{"formula": "Hf2Si2O5N2 glass", "case": "reaction Hf-O + NH3 → Hf-NH2 + H-O of one molecule with one Hf-O bond, at one representative 2.03 Å Hf–O bond, attacked Hf coordinated by 5 O and 1 N, leaving O by 1 Si and 2 Hf at 84° and 131° to that bond", "xc": "r2SCAN+rVV10", "remark": "this method missed its lab check on reaction energies; a learned potential made the glass; other bonds change too; the search is unsure in glasses with a metal; the attacked bond doesn't fully break", "Gibbs free energy of reaction at 25 °C with each gas at 1 bar [eV]": 1.92, "Gibbs free energy of reaction at 400 °C with each gas at 1 bar [eV]": 2.59, "Gibbs free energy of reaction at 900 °C with each gas at 1 bar [eV]": 3.43}
{"formula": "amorphous GeSe", "case": "reaction Ge-Se + HF → Ge-F + H-Se of one molecule with one Ge-Se bond, at one 2.37 Å bond picked for a low transition state, with the attacked Ge bonded to 2 Se and 2 Ge, and the leaving Se to 2 Ge at an angle of 113° to the bond", "xc": "r2SCAN+rVV10", "remark": "this method missed its lab check on reaction energies; a learned potential made the glass; the attacked bond doesn't fully break", "Gibbs free energy of reaction at 25 °C with each gas at 1 bar [eV]": 0.48, "Gibbs free energy of reaction at 400 °C with each gas at 1 bar [eV]": 0.97, "Gibbs free energy of reaction at 900 °C with each gas at 1 bar [eV]": 1.60}
{"formula": "amorphous HfSiO4", "case": "reaction Hf-O + CH3OH → Hf-OCH3 + H-O of one molecule with one Hf-O bond, at one 1.98 Å bond picked for a low transition state, with the attacked Hf bonded to 6 O, and the leaving O to 1 Si and 1 Hf at an angle of 142° to the bond", "xc": "r2SCAN+rVV10", "remark": "this method missed its lab check on reaction energies; a learned potential made the glass; other bonds change too; the search is unsure in glasses with a metal; the attacked bond doesn't fully break", "Gibbs free energy of reaction at 25 °C with each gas at 1 bar [eV]": -0.64, "Gibbs free energy of reaction at 400 °C with each gas at 1 bar [eV]": 0.11, "Gibbs free energy of reaction at 900 °C with each gas at 1 bar [eV]": 1.06}
{"formula": "amorphous Zr2Al2O7", "case": "reaction Zr-O + H2 → Zr-H + H-O of one molecule with one Zr-O bond, at one 2.23 Å bond picked for a low transition state, with the attacked Zr bonded to 7 O, and the leaving O to 3 Zr at angles of 87° and 146° to the bond", "xc": "r2SCAN+rVV10", "remark": "this method missed its lab check on reaction energies; a learned potential made the glass; other bonds change too; the search is unsure in glasses with a metal", "Gibbs free energy of reaction at 25 °C with each gas at 1 bar [eV]": 1.21, "Gibbs free energy of reaction at 400 °C with each gas at 1 bar [eV]": 1.74, "Gibbs free energy of reaction at 900 °C with each gas at 1 bar [eV]": 2.46}
{"formula": "Ta2O5 glass", "case": "reaction Ta-O + CH3OH → Ta-OCH3 + H-O of one molecule with one Ta-O bond, one typical bond, r = 2.11 Å, θ(Ta–O–Ta) = 104°/127° to it, nearest neighbors of attacked Ta: 6 O, of leaving O: 3 Ta", "xc": "r2SCAN+rVV10", "remark": "this method missed its lab check on reaction energies; a learned potential made the glass; other bonds change too; the search is unsure in glasses with a metal; the attacked bond doesn't fully break; includes a lasting rearrangement of the glass", "Gibbs free energy of reaction at 25 °C with each gas at 1 bar [eV]": 2.16, "Gibbs free energy of reaction at 400 °C with each gas at 1 bar [eV]": 2.93, "Gibbs free energy of reaction at 900 °C with each gas at 1 bar [eV]": 3.92}
{"formula": "ZnSnO3 glass", "case": "reaction Sn-O + HF → Sn-F + H-O of one molecule with one Sn-O bond, scission of one typical 1.96 Å bond, first shell of attacked Sn: 5 O, of departing O: 1 Sn + 2 Zn, O-centered angles involving this bond 110° and 112°", "xc": "r2SCAN+rVV10", "remark": "this method missed its lab check on reaction energies; a learned potential made the glass; other bonds change too; the search is unsure in glasses with a metal; the molecule falls apart with no barrier; the attacked bond doesn't fully break; includes a lasting rearrangement of the glass", "Gibbs free energy of reaction at 25 °C with each gas at 1 bar [eV]": -0.30, "Gibbs free energy of reaction at 400 °C with each gas at 1 bar [eV]": 0.25, "Gibbs free energy of reaction at 900 °C with each gas at 1 bar [eV]": 0.98}